DFT results

| formula | space group | case | functional | result |
|---|---|---|---|---|
| Sc3N | R3m | - | r2SCAN meta-GGA | calculated density 3.43 g/cm³; energy relative to competing phases 23 meV atom⁻¹; atomisation energy per atom 5.30 eV atom⁻¹; density of states at the Fermi energy 0.47 per eV per atom |
| tetragonal CrNbF6 | I4/mmm | - | r2SCAN+U | calculated density 3.13 g/cm³; energy relative to competing phases 41 meV atom⁻¹ |
| monoclinic CrHfTe4 | P2/m | - | r2SCAN+rVV10 | calculated density 7.20 g/cm³; energy relative to competing phases 31 meV atom⁻¹; atomisation energy per atom 4.06 eV atom⁻¹; density of states at the Fermi energy 0.36 per eV per atom |
| orthorhombic Mo4C | Pmn2_1 | - | r2SCAN meta-GGA | calculated density 9.57 g/cm³; energy relative to competing phases 32 meV atom⁻¹; atomisation energy per atom 6.07 eV atom⁻¹; density of states at the Fermi energy 0.54 per eV per atom |
| orthorhombic BiNi2AlO6 | Pna2_1 | - | r2SCAN+U+rVV10 | calculated density 6.78 g/cm³; energy relative to competing phases 35 meV atom⁻¹ |
| TaW2N5 | C2/m | - | r2SCAN meta-GGA | calculated density 10.93 g/cm³; energy relative to competing phases 144 meV atom⁻¹; atomisation energy per atom 6.61 eV atom⁻¹; density of states at the Fermi energy 0.23 per eV per atom |
| rhombohedral WSe5 | R3m | - | r2SCAN+rVV10 | calculated density 7.17 g/cm³; energy relative to competing phases 182 meV atom⁻¹; atomisation energy per atom 3.78 eV atom⁻¹ |
| monoclinic PdGa2O5 | P2/m | - | r2SCAN meta-GGA | calculated density 6.17 g/cm³; energy relative to competing phases 9 meV atom⁻¹; atomisation energy per atom 4.46 eV atom⁻¹ |
| cubic Sc27WIn6Al20 | Pm-3m | - | DFT (PBEsol) | calculated density 4.18 g/cm³; energy relative to competing phases 21 meV atom⁻¹; density of states at the Fermi energy 0.48 per eV per atom |
| trigonal HfZr3Re6Zn2 | P3m1 | - | r2SCAN meta-GGA | calculated density 13.80 g/cm³; energy relative to competing phases 6 meV atom⁻¹; atomisation energy per atom 6.37 eV atom⁻¹; density of states at the Fermi energy 0.59 per eV per atom |
| rhombohedral Bi2NiHfO6 | R3 | - | r2SCAN+U+rVV10 | calculated density 8.20 g/cm³; energy relative to competing phases 110 meV atom⁻¹ |
| triclinic Zn2(SeO3)(SeO4) | P1 | - | r2SCAN meta-GGA | calculated density 4.28 g/cm³; energy relative to competing phases 48 meV atom⁻¹; atomisation energy per atom 3.59 eV atom⁻¹ |
| orthorhombic MnCo4Al3 | Pmmm | - | r2SCAN meta-GGA | calculated density 6.71 g/cm³; energy relative to competing phases 20 meV atom⁻¹; atomisation energy per atom 4.54 eV atom⁻¹; density of states at the Fermi energy 0.33 per eV per atom |
| Y2ZnAs2Se | P3m1 | - | r2SCAN+rVV10 | calculated density 5.48 g/cm³; energy relative to competing phases 5 meV atom⁻¹; atomisation energy per atom 4.69 eV atom⁻¹; density of states at the Fermi energy 0.05 per eV per atom |
| triclinic RhVS4 | P-1 | - | r2SCAN+rVV10 | calculated density 4.64 g/cm³; energy relative to competing phases 94 meV atom⁻¹; atomisation energy per atom 4.59 eV atom⁻¹; density of states at the Fermi energy 0.10 per eV per atom |
| Gd3O4 | P21/c | - | r2SCAN meta-GGA | calculated density 7.41 g/cm³; energy relative to competing phases 36 meV atom⁻¹; atomisation energy per atom 6.86 eV atom⁻¹ |
| CuGaMoO5 | P-1 | - | r2SCAN meta-GGA | calculated density 5.47 g/cm³; energy relative to competing phases 26 meV atom⁻¹; atomisation energy per atom 5.09 eV atom⁻¹ |
| tetragonal MgAg4Bi2 | P4_2/mnm | - | r2SCAN+rVV10 | calculated density 9.24 g/cm³; energy relative to competing phases 142 meV atom⁻¹; atomisation energy per atom 2.73 eV atom⁻¹; density of states at the Fermi energy 0.24 per eV per atom |
| orthorhombic TiIrCu2 | Pnma | - | r2SCAN meta-GGA | calculated density 11.52 g/cm³; atomisation energy per atom 5.29 eV atom⁻¹; density of states at the Fermi energy 0.495 per eV per atom |
| Ni2WO6 | P2/c | - | r2SCAN+U | calculated density 5.58 g/cm³; energy relative to competing phases 93 meV atom⁻¹ |
| trigonal Fe2SnGe | P-3m1 | - | r2SCAN meta-GGA | calculated density 6.38 g/cm³; energy relative to competing phases 74 meV atom⁻¹; atomisation energy per atom 4.09 eV atom⁻¹; density of states at the Fermi energy 0.39 per eV per atom |
| tetragonal TiWSn2 | I4/mmm | - | r2SCAN meta-GGA | calculated density 8.83 g/cm³; energy relative to competing phases 263 meV atom⁻¹; atomisation energy per atom 4.72 eV atom⁻¹; density of states at the Fermi energy 0.68 per eV per atom |
| tetragonal NiAlGe | P4/nmm | no spin | r2SCAN meta-GGA | calculated density 5.90 g/cm³; atomisation energy per atom 4.39 eV atom⁻¹; density of states at the Fermi energy 0.359 per eV per atom |
| monoclinic Ti3Ag2Ge3 | C2/m | - | r2SCAN meta-GGA | calculated density 7.27 g/cm³; energy relative to competing phases 64 meV atom⁻¹; atomisation energy per atom 4.36 eV atom⁻¹; density of states at the Fermi energy 0.47 per eV per atom |
| tetragonal TiMn2Rh | P4mm | - | r2SCAN meta-GGA | calculated density 7.35 g/cm³; energy relative to competing phases 41 meV atom⁻¹; atomisation energy per atom 4.56 eV atom⁻¹; density of states at the Fermi energy 0.67 per eV per atom |
| Ti2Ni3Bi3 | C2/m | - | r2SCAN+rVV10 | calculated density 9.58 g/cm³; energy relative to competing phases 75 meV atom⁻¹; atomisation energy per atom 4.26 eV atom⁻¹; density of states at the Fermi energy 0.54 per eV per atom |
| tetragonal Ge2SiP4 | I-4 | - | r2SCAN+rVV10 | calculated density 3.56 g/cm³; energy relative to competing phases 50 meV atom⁻¹; atomisation energy per atom 3.91 eV atom⁻¹ |
| triclinic AgTiNbO5 | P-1 | - | r2SCAN+rVV10 | calculated density 5.16 g/cm³; energy relative to competing phases 22 meV atom⁻¹; atomisation energy per atom 6.21 eV atom⁻¹ |
| orthorhombic SrHfPtAu2 | Pmmn | - | r2SCAN meta-GGA | calculated density 12.26 g/cm³; energy relative to competing phases 150 meV atom⁻¹; atomisation energy per atom 4.95 eV atom⁻¹; density of states at the Fermi energy 0.41 per eV per atom |
| monoclinic YZrAsS5 | P2_1 | - | r2SCAN+rVV10 | calculated density 4.22 g/cm³; energy relative to competing phases 67 meV atom⁻¹; atomisation energy per atom 5.04 eV atom⁻¹ |
| Pt3GeSe5 | Cm | - | r2SCAN+rVV10 | calculated density 9.70 g/cm³; energy relative to competing phases 87 meV atom⁻¹; atomisation energy per atom 4.41 eV atom⁻¹; density of states at the Fermi energy 0.28 per eV per atom |
| orthorhombic BaMgS2 | Pnma | - | r2SCAN+rVV10 | calculated density 3.78 g/cm³; energy relative to competing phases 25 meV atom⁻¹; atomisation energy per atom 4.60 eV atom⁻¹ |